DFT results

At the RPBE//rev-vdW-DF2 level, CH<sub>3</sub>CH<sub>2</sub>I* → C<sub>2</sub>H<sub>5</sub>* + I* on Ru(0001) precovered with 9.8 O/nm² (supercell area of 1.02 nm²) (remark: not checked against measurements; the layer rearranges into a higher form than its reference, and a lower one may exist) shows a ΔE of reaction with adsorbates at infinite separation of -0.10 eV. At the r²SCAN+rVV10//rev-vdW-DF2 level, hydrogen loss from adsorbed SiH<sub>3</sub>CH<sub>3</sub> (SiH<sub>3</sub>CH<sub>3</sub>* → SiH<sub>2</sub>CH<sub>3</sub>* + H*) on the Ni/Si-terminated NiSi(010) slab with bulk axes b < a < c (remark: not checked against measurements; a bond is so stretched that an adsorbate may be little more than its pieces) shows a ΔE of reaction with adsorbates at infinite separation of -0.97 eV. At the optB88-vdW//rev-vdW-DF2 level, the reaction SiH3CH3* → CH3* + SiH3* on Si-terminated NbSi2(10-12) precovered with 3.9 N(CH3)2 per nm² (1.53 nm² cell) (remark: not checked against measurements; an adsorbed state may be short-lived) shows a ΔE of reaction with adsorbates at infinite separation of 0.04 eV. According to PBE0-D3(BJ) on r²SCAN+rVV10 geometries, the reaction Se-Se + HCl → Se-Cl + H-Se of one molecule with one Se-Se bond in GeSe<sub>2</sub> with an amorphous structure (at one 2.34 Å bond picked for a low transition state and for a low product, with the attacked Se bonded to 1 Se and 1 Ge, and the leaving Se to 1 Se and 1 Ge at an angle of 101° to the bond) (remark: the same calculation in r2SCAN+rVV10 missed its lab check on reaction energies; a learned potential made the glass; the attacked bond doesn't fully break; counted from a lower form of the glass) has an E(product) − E(empty glass) − E(free molecule) of 0.17 eV. According to optB88-vdW//rev-vdW-DF2, the reaction SiFN(CH3)2* → SiN(CH3)2* + F* on Si-terminated ZrSi2(021) (axes c < a < b) (remark: not checked against measurements) has a ΔE of reaction with adsorbates at infinite separation of -0.25 eV. According to r²SCAN+rVV10, the etch step *GaCl2 + *N + HF(g) + HF(g) → *GaCl2-F + *N-H + HF(g), where F is shared with Ga and Ga (HF splitting its H-F bond over GaCl2 and N, with a second HF as the proton's relay) on GaN(0001) with three Cl for every four top Ga atoms (1.05 nm² supercell) (remark: not checked against measurements; other bonds change too; the polar slab has an unscreened field) has a ΔE<sub>rxn</sub> (separated reactants → separated products, most favourable site found) of 0.31 eV. At the optB88-vdW//rev-vdW-DF2 level, F atom transfer from adsorbed SiF<sub>2</sub>I to the Si-terminated Mo<sub>5</sub>Si<sub>3</sub>(110) surface, leaving SiFI* (remark: not checked against measurements) shows a ΔE of reaction with adsorbates at infinite separation of 0.05 eV. According to optB88-vdW//rev-vdW-DF2, CCHCHCHCC* → CHCHCHC* + C2* on the Si-terminated TiSi(210) surface (b < c < a) (remark: not checked against measurements) has a ΔE of reaction with adsorbates at infinite separation of 0.14 eV. At the r²SCAN+rVV10//rev-vdW-DF2 level, the reaction Al(N(CH3)2)2(Me-amd)* → Al(N(CH3)2)2* + Me-amd* on Al-terminated NiAl(100) (Me-amd: N,N'-dimethylacetamidinate) (remark: this method puts whole depositions too far uphill) shows a ΔE of reaction with adsorbates at infinite separation of -0.17 eV. At the rev-vdW-DF2 level, Si(CH<sub>3</sub>)<sub>3</sub>(N(C(CH<sub>3</sub>)(NCH<sub>3</sub>))(CH<sub>3</sub>))* -> Si(CH<sub>3</sub>)<sub>2</sub>(N(C(CH<sub>3</sub>)(NCH<sub>3</sub>))(CH<sub>3</sub>))* + CH<sub>3</sub>* on Co(0001) (remark: not checked against measurements) shows a ΔE of reaction with adsorbates at infinite separation of -0.78 eV. At the rev-vdW-DF2 level, H elimination from adsorbed SiH<sub>4</sub> to adsorbed SiH<sub>3</sub> on Si-terminated PtSi(011) (lattice axes b < a < c) carrying 6.3 Cl/nm² (supercell area of 1.58 nm²) (remark: not checked against measurements; the surface itself rearranges) shows a ΔE of reaction with adsorbates at infinite separation of -0.15 eV. According to rev-vdW-DF2//r²SCAN+rVV10, the reaction O-H* + SnCl2 → O-SnCl* + HCl (first ligand exchange) on hydroxylated rutile SnO<sub>2</sub>(110) with 4.7 on-top OH and 4.7 bridging OH per square nanometre (1.29 nm² supercell) (remark: not checked against measurements; sensitive to the slab's thickness) has a reaction energy from separated reactants to separated products of 0.05 eV, a reaction energy ΔE, separated reactants → separated products, at the most favorable site found of -0.38 eV, a ΔE<sub>rxn</sub> from the separated reactants to the adsorbed products, prior to desorption of -0.44 eV and an energy of desorption of the gaseous product of 0.49 eV. At the HSE06-D3(BJ)//r²SCAN+rVV10 level, the reaction Ge2H5* → GeH2* + GeH3* (decomposition of an adsorbed fragment; the group's GeH3 moves to a surface Ge atom that is three or more bonds from its site, and its Ge atom bonds to a surface Ge atom that is bonded to its site) at the two atoms of one dimer (Ge-Ge2H5 and Ge-H) on otherwise adsorbate-free Si(001)-(2×1) capped by one monolayer of Ge (2.36 nm² supercell) (remark: not checked against measurements; the reference surface relaxed to a lower form) shows an E<sub>rxn</sub> to the product, at the best site located of -0.39 eV. According to r²SCAN+rVV10, the reaction H2 → H* + H* (dissociative adsorption) on bare β-Ga<sub>2</sub>O<sub>3</sub>(010) (1.37 nm² supercell) (remark: not checked against measurements; a product with both H on O may be much lower) has an E(product) − E(separated reactants) of -1.06 eV. At the r²SCAN+rVV10//rev-vdW-DF2 level, the reaction Ir(MeCp)(cod)* + O* → Ir(cyclo[CCH2CH2CHCHCH2CH2CH])(MeCp)* + OH* on Ir(100) (cod: 1,5-cyclooctadiene) (remark: this method puts whole depositions too far uphill; an adsorbate's ring lies on the surface, and has nearly left its metal) shows a ΔE of reaction with adsorbates at infinite separation of -3.88 eV. According to rev-vdW-DF2//r²SCAN+rVV10, the reaction NH2* → NH* + H* (decomposition of an adsorbed fragment; the group's H moves to a surface Ge atom that is two bonds from its site, and its N atom bonds to a surface Ge atom that is bonded to its site) at neighbouring atoms of two dimers in one row (Ge-NH2 and Ge-H) on otherwise unpassivated Ge(001)-(2×1) (2.56 nm² supercell) (remark: not checked against measurements; a state with two lone dangling bonds may have a lower, spin-polarized form; its electronic state is in doubt) has a ΔE<sub>rxn</sub> of 1.15 eV. At the rev-vdW-DF2 level, H<sub>2</sub>(a) → 2 H(a) over Rh(211) predosed with Cl to 5.6 atoms/nm² (supercell area of 1.07 nm²) (remark: not checked against measurements) shows a ΔE of reaction with adsorbates at infinite separation of -0.49 eV. At the r²SCAN+rVV10//rev-vdW-DF2 level, CH<sub>3</sub>C(C)NCCHN* → CH<sub>3</sub>C(C)NC* + HCN* on the Al/Co-terminated CoAl(110) surface with 14.3 preadsorbed Al atoms/nm² (supercell area of 0.91 nm²) (remark: not checked against measurements; an adsorbed state may be short-lived; the slab's lower magnetic state isn't used) shows a ΔE of reaction with adsorbates at infinite separation of 0.95 eV. At the optB88-vdW//rev-vdW-DF2 level, the reaction Al(CH3)2(Cp)* → Al(CH3)(Cp)* + CH3* on Al-terminated D023-ZrAl3(110) (remark: this method puts whole depositions too far uphill) shows a ΔE of reaction with adsorbates at infinite separation of -0.08 eV. At the rev-vdW-DF2 on r²SCAN+rVV10 geometries level, the reaction Si-O + HCl → Si-Cl + H-O of one molecule with one Si-O bond in SiO<sub>2</sub> (amorphous, low density) (3-bond average, typical sites) (remark: the same calculation in r2SCAN+rVV10 missed its lab check on reaction energies; the glass is a bond-switching model) shows an E(product) − E(empty glass) − E(free molecule) of 1.00 eV. At the RPBE//rev-vdW-DF2 level, the conversion of Ti(CH<sub>3</sub>)Cl<sub>3</sub>* + Si* to Ti(CH<sub>3</sub>)Cl<sub>2</sub>* + SiCl* over Ti<sub>5</sub>Si<sub>3</sub>(0001) with a mixed Si–Ti termination (remark: this method puts whole depositions too far uphill; the program warned about an electronic state) shows a ΔE of reaction with adsorbates at infinite separation of -0.36 eV. According to r²SCAN+rVV10//rev-vdW-DF2, C–O bond scission in cyclo[CH(O)CHCHCHCH]* to give C5H5* and O* on Pt(111) (remark: not checked against measurements) has a ΔE of reaction with adsorbates at infinite separation of -0.33 eV. According to optB88-vdW//rev-vdW-DF2, the reaction Ti(N(CH3)2)2(NH2)(Cp)* → Ti(HN(CH3)2)(N(CH3)2)Cp(NH)* on N/Ti-terminated TiN(100) (remark: this method puts whole depositions too far uphill) has a ΔE of reaction with adsorbates at infinite separation of 0.62 eV. At the r²SCAN+rVV10//rev-vdW-DF2 level, the reaction cyclo[CH2CH2CH2CH2CH2CH2CH2CH]* → cyclo[CH2CH2CH2CH2CH2CH2CHCH]* + H* on Al/Cu-terminated θ-CuAl2(101) (remark: not checked against measurements) shows a ΔE of reaction with adsorbates at infinite separation of 0.48 eV. At the r²SCAN+rVV10//rev-vdW-DF2 level, the fragmentation of adsorbed AlH<sub>2</sub>(CH<sub>2</sub>CHCH<sub>2</sub>) into AlH<sub>2</sub> and CH<sub>2</sub>CHCH<sub>2</sub> adspecies on Al-terminated Ni<sub>2</sub>Al<sub>3</sub>(10-11) (remark: this method puts whole depositions too far uphill) shows a ΔE of reaction with adsorbates at infinite separation of -0.24 eV. According to RPBE//rev-vdW-DF2, HCHO* → HCO* + H* on Mo(110) precovered with 6.2 Br/nm² (supercell area of 1.12 nm²) (remark: not checked against measurements) has a ΔE of reaction with adsorbates at infinite separation of -0.58 eV. According to rev-vdW-DF2, C–O bond scission in cyclo[CH(O)CHCHCHCH]* to give C5H5* and O* on Cu(111) (remark: not checked against measurements) has a ΔE of reaction with adsorbates at infinite separation of -0.62 eV. At the r²SCAN+rVV10//rev-vdW-DF2 level, the surface reaction CH<sub>2</sub>CCHCCH(ads) → CH<sub>2</sub>CCHCC(ads) + H(ads) on ScSi(010) with mixed Sc/Si termination (c < a < b) (remark: not checked against measurements) shows a ΔE of reaction with adsorbates at infinite separation of 0.47 eV. According to optB88-vdW//rev-vdW-DF2, the reaction SiH2I2* → SiH2I* + I* on Si-terminated C54-TiSi2(111) precovered with 4.4 CH3CH(CH3)O per nm² (1.36 nm² cell) (remark: not checked against measurements; the surface itself rearranges; the layer rearranges into a lower form than its reference; an adsorbed state may be short-lived; the layer rearranges into a higher form than its reference, and a lower one may exist; the layer has a lower arrangement that the search missed; the search may have missed a lower arrangement of the layer) has a ΔE of reaction with adsorbates at infinite separation of 0.20 eV. At the rev-vdW-DF2 level, the reaction Al(CH3)2* + Ti(CH3)Cl3* → Al(CH3)2Cl* + Ti(CH3)Cl2* on Al-terminated Al3Ti(110) (remark: this method puts whole depositions too far uphill; an adsorbate has partly split) shows a ΔE of reaction with adsorbates at infinite separation of 0.45 eV. At the rev-vdW-DF2 on r²SCAN+rVV10 geometries level, the reaction Si-OH + CH3OH → Si-OCH3 + H2O of one molecule with one Si-OH bond in amorphous SiO2 with one OH group to six Si (modelled as Si36O75H6) (lowest found in a search over such bonds) (remark: the same calculation in r2SCAN+rVV10 missed its lab check on reaction energies; the glass is a bond-switching model) shows a final-state energy relative to the free reactant molecule and pristine glass (by-product in the gas phase, negative if exoergic) of -0.19 eV. At the r²SCAN+rVV10//rev-vdW-DF2 level, the reaction Hf(CH3O)(MeCp)* → Hf(MeCp)* + CH3O* on Si-terminated HfSi(210) (axes b < c < a) (remark: this method puts whole depositions too far uphill) shows a ΔE of reaction with adsorbates at infinite separation of 1.22 eV.